Calculated properties

Compound  Symmetry  Case  Method  Remark  Surface formation energy [J/m²]
Sn4CuCo2  #166  (10-11) surface, 3.5 Å film  vdW-DF-C09  doubtful: it includes the strain energy of another functional's geometry  1.23
AlCo3Ti2  #65  (100) surface, 6.2 Å film  r²SCAN  doubtful  2.42
Cs2YbCl4  I4/mmm  (100) surface, 10.6 Å film  HISS  doubtful: it includes the strain energy of another functional's geometry  0.17
In2Ni4Sr  #140  (101) surface, 8.3 Å film  mBEEF  doubtful: it includes the strain energy of another functional's geometry  1.06
MgY2HfO6  P21/c  (010) surface, 8.5 Å film  MACE-MPA-0 (machine-learned potential)  -  1.32
Ir2TaMg  #123  (110) surface, 8.5 Å film  r²SCAN  -  2.28
RhIr4  #87  (110) surface, 12.8 Å film  HSE  doubtful: it includes the strain energy of another functional's geometry  3.55
ScYRb2S4  #164  (11-20) surface, 7.8 Å film  LDA  doubtful: it includes the strain energy of another functional's geometry  0.67
AlLa2Si  #11  (110) surface, 10.0 Å film  HISS  doubtful: it includes the strain energy of another functional's geometry  1.18
ordered W0.625Mo0.375  #123  (110) surface, 6.7 Å film  HSE12s  doubtful: it includes the strain energy of another functional's geometry  3.77
Al2Ti  #59  (010) surface, 5.6 Å film  SevenNet-0 (machine-learned potential)  -  1.18
CuO2Br  R-3m  (11-20) surface, 4.7 Å film  r²SCAN  doubtful: it includes the strain energy of another functional's geometry  0.60
CoNi3  R-3m  (10-10) surface, 5.6 Å film  r²SCAN  -  2.55
Ir2MnHf  #225  (110) surface, 4.4 Å film  HSE  doubtful: it includes the strain energy of another functional's geometry  2.16
IrRu  #164  (10-10) surface, 7.0 Å film  PET-OMAD-S (machine-learned potential)  -  2.95
GaSrP  #62  (100) surface, 10.8 Å film  SevenNet-l3i5 (machine-learned potential)  -  0.75
Al2NbHf3  #164  (11-20) surface, 9.5 Å film  HSE  doubtful: it includes the strain energy of another functional's geometry  2.00
Au3Ag5  I-4m2  (100) surface, 4.1 Å film  r²SCAN  -  1.07
RhAl6Ge2  P-62m  (10-10) surface, 17.5 Å film  LDA  doubtful: it includes the strain energy of another functional's geometry  0.93
CaLaPdAu  F-43m  (110) surface, 7.6 Å film  r²SCAN  -  0.82
InAg3Ca  #107  (100) surface, 10.3 Å film  HISS+SOC  doubtful: it includes the strain energy of another functional's geometry  0.73
PtNiO2  R-3m  (11-20) surface, 5.7 Å film  PET-OMat-S (machine-learned potential)  not the ground state  1.14
CuAgBaSb2  #129  (100) surface, 4.7 Å film  TM  doubtful: it includes the strain energy of another functional's geometry  0.75
Zn2Fe  #139  (110) surface, 5.5 Å film  GGA-PBEsol  -  1.69